DFT results

monoclinic Bi5Ba5O13 (C2) by DFT (r2SCAN) => valence-band hole effective mass at an angle of 8° to c 0.31 mₑ, hole effective mass along the b axis 0.75 mₑ, hole effective mass m_h* at 8° from the (100) normal 0.96 mₑ
monoclinic Mo2KS4 (P2) by DFT (r2SCAN) => m_h* along a 0.87 mₑ, hole effective mass along the b axis 3.2 mₑ
Cs3Mg2HgF9 (P-3m1) by DFT (r2SCAN) => in-plane (ab) hole effective mass 5.2 mₑ, c-axis hole mass m_h,c 14 mₑ
monoclinic InYSe3 (P21/m) by r2SCAN+rVV10 => m_h* along a 0.20 mₑ, hole effective mass along the b axis 3.4 mₑ
monoclinic Sn2SiF8 (C2/m) by r2SCAN+rVV10 => m* of holes at 19° from the normal to (001) 1.4 mₑ, hole effective mass along the b axis 5.8 mₑ, hole effective mass at 19° from the a axis 18 mₑ
hexagonal CoBaSiO4 (P63) by r2SCAN+U => in-plane (ab) hole effective mass 45 mₑ, c-axis hole mass m_h,c 40 mₑ
monoclinic TaBiF8 (P21/m) by r2SCAN+rVV10 => hole effective mass along the b axis 4.2 mₑ, effective mass of holes in the [101] direction 5.3 mₑ
triclinic Fe3CuCs2F12 (P-1) by r2SCAN+U => effective mass of holes in a direction inclined at 3° to [110] 9.7 mₑ
monoclinic Pu3AlTl2O12 (C2/m) by DFT (r2SCAN) => m* of holes at 23° from the normal to (001) 18 mₑ, hole effective mass along the b axis 26 mₑ
monoclinic NaSeO2Br (P21/m) by DFT (r2SCAN) => hole effective mass along the b axis 0.70 mₑ, valence-band hole effective mass at an angle of 4° to c 4.6 mₑ
C8H17N5O5Zn (C2) by r2SCAN+rVV10 => hole effective mass along the b axis 3.1 mₑ, effective mass of holes in a direction inclined at 16° to [10−1] 8.3 mₑ
Rb2SnI2Cl2 (I4/mmm) by r2SCAN+rVV10 => in-plane (ab) hole effective mass 0.16 mₑ